transition-state theory on HSE06-D3(BJ)//r2SCAN+rVV10 gives the reaction O-[C3H9Si]* + AlH3(NMe3) → O-AlH2(NMe3)* + [C3H9Si]H (AlH3(NMe3) = trihydrido(trimethylamine)aluminium) at a full inhibitor layer of (dimethylamino)trimethylsilane (bound by SiMe3(NMe2) + H* → SiC3H9* + C2H7N; 2.8 per nm²), less one molecule per cell, on a-SiO2 slab with 4.1 surface OH per nm² (1.45 nm² cell, gas at 10 Pa) (remark: not checked against measurements; from a constrained structure, not a true saddle; one patch of a glass that a learned potential made; the slab has a lower form; with estimated vibrations) a log10 of the net rate per site in s⁻¹ at 150 °C, ignoring competing reactions of -6.2, a log10 of the net rate per site in s⁻¹ at 250 °C, ignoring competing reactions of -5.2 and a log10 of the net rate per site in s⁻¹ at 350 °C, ignoring competing reactions of -4.5.
r2SCAN+rVV10 predicts that the reaction O-[C6H11]* + Hf(NMe2)4 → O-Hf(NMe2)3* + [C6H11]NMe2 (Hf(NMe2)4 = tetrakis(dimethylamido)hafnium) at a full inhibitor layer of 3-hexyne (bound by hexyne + H* → C6H11*; 3.1 per nm²), less one molecule per cell, on TiN(111) with θ(O) = 1 at the next N sites and θ(H) = 1/3 on top of the O (1.62 nm² cell) (remark: not checked against measurements; a surface atom is drawn up, over an unknown barrier; from a constrained structure, not a true saddle; other bonds change too) has a TS energy relative to separated reactants of 2.69 eV and a ΔE‡ (from the adsorbed state) of 3.30 eV.
transition-state theory on r2SCAN+rVV10 predicts that the reaction O-H* + Hf(NEtMe)4 → O-Hf(NEtMe)3* + HNEtMe (Hf(NEtMe)4 = tetrakis(ethylmethylamido)hafnium) at a full inhibitor layer of bis(dimethylamino)dimethylsilane (bound by SiMe2(NMe2)2 + H* → SiC4H12N* + C2H7N; 1.7 per nm²) on amorphous HfO2 with 6.7 OH per nm² (1.19 nm² cell, gas at 10 Pa) (remark: not checked against measurements; a surface atom is drawn up, over an unknown barrier; an unconfirmed saddle; one patch of a glass that a learned potential made; with estimated vibrations) has a log10 of the net rate per site in s⁻¹ at 150 °C, ignoring competing reactions of -15.2, a log10 of the net rate per site in s⁻¹ at 250 °C, ignoring competing reactions of -13.4 and a log10 of the net rate per site in s⁻¹ at 350 °C, ignoring competing reactions of -12.1.
optB88-vdW//r2SCAN+rVV10 gives the reaction HfCl4 → HfCl3* + Cl* at a full inhibitor layer of aniline (bound by aniline → C6H6N* + ½ H2; 3.3 per nm²), less one molecule per cell, on clean Ru(10-10) (0.92 nm² cell) (remark: not checked against measurements; its electronic state is in doubt; r2SCAN+rVV10's magnetism here may be an artefact) a TS energy relative to separated reactants of -1.15 eV, a ΔE‡ (from the adsorbed state) of 0.45 eV, an increase in TS energy caused by the inhibitor, relative to the uninhibited surface, each at its best site of 2.45 eV and a reaction energy from the separated reactants to the adsorbed products of -2.08 eV.
rev-vdW-DF2//r2SCAN+rVV10 predicts that the reaction [C4H9S]* + TaCl5 → Cl* + [C4H9S]TaCl4 at a full inhibitor layer of butanethiol (bound by BuSH → C4H9S* + ½ H2; 6.1 per nm²), less one molecule per cell, on bare W(110) (1.48 nm² cell) (remark: not checked against measurements; other bonds change too; the reference layer relaxed to a lower form) has an overall energy change of reaction from isolated reactants to isolated products of 1.09 eV.